harmonic transition-state theory on RPBE//rev-vdW-DF2 predicts that CH₃OH* → CH₂OH* + H* on Mo(110) already carrying 10.7 × 10¹⁴ F adatoms/cm² (surface cell area 1.12 nm²) (remark: the layer has a lower arrangement that the search missed; the barrier may be too high, as the path starts above the reactants' lowest state; counts from the reactant's rearranged layer; the top may be too high, as its layer is in a higher form than the reactant's; any barrier to entering the layer is left out) has a decadic logarithm of the reactive sticking coefficient at 300 °C in the absence of blocking by the layer of -15.7.
harmonic transition-state theory on rev-vdW-DF2 predicts that the reaction Rh(acac)3* → Rh(CH3C(O)CHC(CH2)O)(acac)2* + H* on Rh(111) precovered with 3.8 CO per nm² (1.57 nm² cell, acac: acetylacetonate) (remark: this method missed its lab check on clean surfaces' barriers; the barrier may be too high, as the path starts above the reactants' lowest state; any barrier to entering the layer is left out; may be too fast, as any rise to the separated fragments isn't counted) has a decadic logarithm of the reactive sticking coefficient at 300 °C in the absence of blocking by the layer of 0.0.
harmonic transition-state theory on r²SCAN+rVV10//rev-vdW-DF2 predicts that the reaction Ru(EtCp)(dmpd)* → Ru(CH3C(CH)CHC(CH2)CH3)(EtCp)* + H* on Ru(0001) precovered with 7.5 O per nm² (1.59 nm² cell, dmpd: 2,4-dimethylpentadienyl) (remark: the same calculation in rev-vdW-DF2 missed its lab check on clean surfaces' barriers; any barrier to entering the layer is left out; may be too fast, as any rise to the separated fragments isn't counted) has a decadic logarithm of the reactive sticking coefficient at 300 °C in the absence of blocking by the layer of 0.0.
harmonic transition-state theory on RPBE//rev-vdW-DF2 predicts that the reaction Ir(MeCp)(cod)* → Ir(cyclo[C(CH2)CHCHCHCH])(cod)* + H* on Ir(111) precovered with 0.6 (MeCp) per nm² (1.61 nm² cell, cod: 1,5-cyclooctadiene) (remark: any barrier to entering the layer is left out; may be too fast, as any rise to the separated fragments isn't counted) has a decadic logarithm of the reactive sticking coefficient at 300 °C in the absence of blocking by the layer of -16.5.